According to HSE06 hybrid DFT, the Zr-O pair (Zr(Al)–O(N)) in wurtzite AlN (space group P6_3mc) (charge +1, spin 1/2, about Cs symmetry, nucleus: Al with 4 N at 1.88 to 1.90 Å, 3.28 Å from the atom with the most spin, mean of 2 alike) (remark: the isotropic part lacks core polarization) has a ²⁷Al isotropic hyperfine coupling constant of 3.82 MHz and a ²⁷Al anisotropic hyperfine constant b (A∥ = a + 2b) of 0.75 MHz.
At the HSE06 hybrid DFT level, interstitial Pt in alpha-Al2O3 (space group R-3c) (charge +1, spin 1/2, about C1 symmetry, nucleus: Al with 4 O at 1.75 to 1.95 Å and 1 Pt at 2.19 Å, 2.19 Å from the atom with the most spin) (remark: the isotropic part lacks core polarization) shows a ²⁷Al isotropic hyperfine coupling constant of -35.5 MHz and a ²⁷Al anisotropic hyperfine constant b (A∥ = a + 2b) of -0.71 MHz.